Computed values

Compound	Symmetry	Case	Theory	Remark	Electron effective mass [m_0]
monoclinic Cs2SnZn2Te4	C2/m	-	r2SCAN+SOC	doubtful	0.35
monoclinic YFeF6	C2/m	-	HISS	doubtful	6.08
tetragonal MgAg2SiS4	I-42m	-	HSE06	-	0.25
monoclinic SrAsO3	C2/m	-	HSE06	doubtful	0.27
Cs2SnCl6	P-3m1	-	r2SCAN	-	0.79
rhombohedral WSTe	R3m	sheet, 2L	r2SCAN+D3(BJ)	doubtful	0.44
trigonal TlMnAsI6	P312	-	GAM	-	0.65
HfSiGe5C7	Cm	-	PBEsol	-	0.41